{"formula": "C", "sg": "Fd-3m", "case": "Ru on C's site, net spin 1 μB at charge +1 and 0 μB at charge 0", "xc": "HISS", "remark": "from an extrapolated curve; such barriers missed their lab check, and real ones can be far lower", "ΔE_b for hole capture, q = 0 (classical, from potential energy curves along the configuration coordinate) [eV]": 1.43}
{"formula": "Cu", "sg": "Fm3̄m, No. 225", "case": "F_Cu-H_i pair, 108-site supercell, pair distance 4.36 Å, no shared host neighbors, H coordinated to 6 Cu", "xc": "r2SCAN", "remark": "not checked against measurements", "binding energy of the complex (positive if association is favoured) [eV]": -0.014}
{"formula": "Si(001)-(2×1):Cl", "case": "reaction SiCl2(g) + Cl* → SiCl3* (insertion in a surface bond) at a surface Si atom, 2.36 nm² slab cell", "xc": "RPBE//r2SCAN+rVV10", "remark": "not checked against measurements", "energy barrier measured from the adsorbed state [eV]": 0.85, "apparent activation energy (TS relative to the separated reactants) [eV]": 1.00, "reverse barrier [eV]": 1.27, "overall energy barrier (largest rise from any state to a later one) [eV]": 1.00}
{"formula": "isolated system of one neutral manganese atom and one neutral zinc atom", "case": "pair energy minus the sum of the isolated-atom energies, lowest state found", "xc": "scalar-relativistic LDA", "remark": "not checked against measurements", "interatomic potential at 0.25 Å [eV]": 8013.6, "interatomic potential at 0.3 Å [eV]": 5185.1, "interatomic potential at 0.35 Å [eV]": 3546.1, "interatomic potential at 0.4 Å [eV]": 2485.8, "interatomic potential at 0.45 Å [eV]": 1708.1, "interatomic potential at 0.5 Å [eV]": 1197.3}
{"formula": "silicon vacancy close to the Si(001)/Si₃N₄ interface", "case": "9.3 Å on the Si side of interface 2, site bonded to 4 Si atoms", "xc": "HSE06", "remark": "one site in one model", "net magnetic moment (spin only) in charge state 0 [Bohr magnetons]": 0.00, "nearest Si–Si spacing across the vacancy for q = 0 [Å]": 2.91}
{"formula": "reaction SiF* + H* → HF* + Si* on Ir(111)", "xc": "harmonic transition-state theory on rev-vdW-DF2", "remark": "this method missed its lab check on barriers", "log10 of the forward rate constant in site⁻¹ s⁻¹ at 200 °C and unit coverages": -10.7, "log10 of the forward rate constant in site⁻¹ s⁻¹ at 300 °C and unit coverages": -6.5, "log10 of the forward rate constant in site⁻¹ s⁻¹ at 400 °C and unit coverages": -3.6, "lg(k_rev/s⁻¹) at 300 °C, site-normalised, unit coverages": 9.8}
{"formula": "In-Ga-Zn oxide (amorphous, 3:1:1 metal atomic ratio)", "case": "O atom (bonded to 3 In; 3.70 Å from the defect) at an O vacancy (charge 0; the missing O was bonded to 2 In and 1 Zn; nearest metals In at 1.7 Å, Zn at 1.8 Å, In at 1.9 Å, In at 3.3 Å and Zn at 3.3 Å)", "xc": "LAK on r2SCAN geometries", "remark": "such values missed their lab check; a learned potential made the glass; it may ionize in a larger cell; includes a lasting rearrangement of the glass", "nuclear quadrupole coupling constant C_Q of ¹⁷O [MHz]": -3.99}
{"formula": "amorphous SiO2 with 4.1 OH per nm²", "case": "reaction O-H* + Hf(MeCp)2Me2 → O-Hf(MeCp)Me2* + MeCpH (Hf(MeCp)2Me2 = dimethylbis(methylcyclopentadienyl)hafnium), 1.45 nm² cell, gas at 10 Pa", "xc": "transition-state theory on rev-vdW-DF2//r2SCAN+rVV10", "remark": "this method missed its lab check on sticking probabilities; one patch of a glass that a learned potential made; the saddle may be that of another motion; the slab has a lower form; with estimated vibrations", "log10 of the net rate per site in s⁻¹ at 150 °C, for this reaction in the absence of competing ones": -7.4, "log10 of the net rate per site in s⁻¹ at 250 °C, for this reaction in the absence of competing ones": -6.5, "log10 of the net rate per site in s⁻¹ at 350 °C, for this reaction in the absence of competing ones": -5.8, "log10 of the net rate per site in s⁻¹ at 450 °C, for this reaction in the absence of competing ones": -5.3}